Simulation summary

[r2SCAN on HSE06 geometries] cubic BN, Ni_B defect, charge -1, spin 1, about Cs symmetry, nucleus: B with 4 N at 1.51 to 1.59 Å, 2.58 Å from the atom with the most spin, mean of 2 alike (remark: in a test radical the isotropic part was over 25% off the all-electron value): ¹¹B isotropic HFCC = -2.12 MHz, dipolar hyperfine coupling T of ¹¹B (A∥ = a_iso + 2T) = 1.13 MHz